NaSbOSe (space group #160) by GGA-PBEsol → theoretical density 5.221 g/cm³, mean NN distance 2.542 angstrom, a 3.708 angstrom, c lattice constant 19.21 angstrom, mean distance d_avg of the 6 nearest atoms from the Na site 2.788 angstrom